Crystal; Space group; Method; Harmonic mean of the directional hole effective masses [m0]
Al3InAs4; P1, No. 1; r²SCAN; 0.242